First-principles data

crystal	space group	functional	optical absorption edge at 10 μm⁻¹ (direct transitions only) [eV]	α at 589 nm (direct transitions only) [per μm]	η_max of an ideal 0.5 μm thick solar cell (direct transitions only) [%]
cubic double perovskite Sr₂MgMoO₆	-	r2SCAN shifted to the HSE06 gap	4.12	0.00	0.7
ordered Sr₀.₈₇₅Ca₀.₁₂₅TiO₃	Pm3̄m	r2SCAN shifted to the HSE06 gap	4.07	0.00	0.4